Task: estimate the r2SCAN on HSE06 geometries result for F(O) in monoclinic HfO₂ (charge 0, spin 1/2, on the O site with 3 Hf at a mean 2.08 Å, about C1 symmetry, nucleus: Hf with 7 O at 2.07 to 2.25 Å, 3.2 Å from the atom with the most spin) (remark: hardly checked against measurements for such a metal; the orbital term is left out, and may be large; the isotropic part lacks core polarization).
Answer: ¹⁷⁷Hf isotropic hyperfine parameter a_iso -24.8 MHz and axial hyperfine constant b of hafnium-177 with A∥ = a + 2b 4.86 MHz